DFT results

Crystal & Symmetry & System & Theory & Remark & Result & observed \\
\hline
calcium orthostannate & Pbam, orthorhombic & Si$_\text{Sn}$ center, 1 in 4 & HISS & - & calculated largest eigenvalue gap in the neighborhood of the Fermi level 5.414 eV; calculated E$_{gap}$ (HOMO-LUMO) 5.414 eV & undoped Ca2SnO4 (Pbam): band gap 5.05 eV \\
CoPd$_2$Ni$_5$ & C2/m, monoclinic & - & r²SCAN & - & magnetization M 0.8 Bohr magnetons per atom & - \\
(010)-oriented PdAu$_4$Al surface & Amm2, orthorhombic & 4.0 Å film & N12 & doubtful & electronic density of states near the Fermi level (within about 0.2 eV) 0.460 states/eV per atom & - \\
Cr$_3$Au$_5$ & Cmmm, orthorhombic & - & PBEsol+DMFT & not the ground state & largest screened d-shell local moment in the paramagnetic phase 4.494 μ_B; largest equal-time local magnetic moment of any d shell 4.556 μ_B & - \\
potassium dichloroiodate(I) & C2/c, monoclinic & (001) face, 4.3 Å film & r²SCAN & - & specific surface energy 0.1 J/m^2 & - \\
SnS & P212121 & - & HSE & - & lattice parameter along the a axis 5.993 Å; cell length b 6.107 Å; unit cell dimension c 11.58 Å; ρ$_{calc}$ 4.725 g/cc; mean NN distance 2.596 Å; shortest interatomic distance 2.592 Å & SnS (herzenbergite, GeS type, Pnma): density 5.197 g/cm³ (298 K, X-ray diffraction) \\
V3TaNb2C6 & P-1 & Zr substituting for Nb, 1 in 4 & r²SCAN & - & substitutional energy -0.5 eV & - \\
NbW$_3$Se$_7$Te & P3m1, trigonal & - & GFN1-xTB (tight binding) & - & electronic density of states near the Fermi level (within about 0.4 eV) 0.359 states/eV per atom & - \\
FeNi5 & P4/mmm & (110) surface, 3.5 Å film & r²SCAN & - & magnetization M 1.2 Bohr magnetons per atom & - \\
TiTa & P4/mmm & neutral Ti-on-Ta antisite (8-fold site), 32-atom cell & r²SCAN & - & electronic density of states near the Fermi level (within about 0.4 eV) 1.587 states/eV per atom & - \\
V6Fe7 & R-3m & - & GGA-PBEsol & doubtful & polycrystalline shear wave velocity 3.897 km s⁻¹; elastic Debye temperature θ$_D$ 574.2 K & - \\
NaCl-type gallium(II) telluride & - & - & DFT-LDA & doubtful & electronic density of states near the Fermi level (within about 0.4 eV) 0.465 states/eV per atom & - \\
(010)-oriented potassium cyanide surface & Cc, monoclinic & 6.5 Å film & GGA-PBEsol & - & calculated direct band gap 4.949 eV & - \\
L12 CrPt$_3$ & Pm$\bar{3}$m, cubic & Pd$_\text{Cr}$ center, 12.5% Pd & r²SCAN+rVV10 & - & electronic density of states near the Fermi level (within about 0.4 eV) 1.126 states/eV per atom; spin polarisation near the Fermi level 41.04 %; net spin magnetic moment per cell 20.03 μ_B; largest on-site spin moment 3.156 μ_B & - \\
Cu$_2$MoBr$_6$ & R$\bar{3}$, rhombohedral & sheet, 1 layer & r²SCAN+rVV10 & - & formation energy -0.7 eV atom⁻¹ & - \\
(100)-oriented Hg$_2$SnSiAs$_4$ surface & I$\bar{4}$, tetragonal & 12.0 Å film & r²SCAN & - & ionization potential (IP) 5.2 eV & - \\
orthorhombic CZGS & - & W$_\text{Zn}$ center, 1 in 4 & DSH & - & calculated largest eigenvalue gap in the neighborhood of the Fermi level 1.137 eV; calculated E$_{gap}$ (HOMO-LUMO) 1.137 eV & undoped Cu2ZnGeS4 (orthorhombic, Pmn21): band gap 2.0 eV \\
Ga$_4$Al$_4$As$_5$Sb$_3$ & P3m1, trigonal & Zn$_\text{Ga}$ center (site 2 of 4), 1 in 12 & vdW-DF-cx & - & calculated E$_{gap}$ (HOMO-LUMO) 0.000 eV & - \\
stannite-type Cu₂HgSnTe₄ & - & Pd_Hg, 1-in-4 replacement & r²SCAN & - & substitutional energy 0.2 eV & - \\
Sc$_3$Zr$_3$MnSb$_2$ & P$\bar{6}$2m, hexagonal & - & HSE & - & formation energy -0.5 eV atom⁻¹ & - \\
CuZn3Ga & Cmcm & (010) surface, 17.2 Å film & optPBE-vdW & - & electronic density of states near the Fermi level (within about 0.2 eV) 0.288 states/eV per atom & - \\
(110)-oriented NbRuCu surface & I4mm, tetragonal & 11.4 Å film & HISS & - & calculated band gap 0.0 eV & - \\
(11$\bar{2}$0)-oriented Pt$_2$Zn$_4$AlSi surface & P$\bar{6}$m2, hexagonal & 8.4 Å film & HSE & - & work function φ 4.6 eV & - \\
A15 Mo$_3$Ge & - & - & r²SCAN & - & electronic density of states near the Fermi level (within about 0.4 eV) 0.486 states/eV per atom & - \\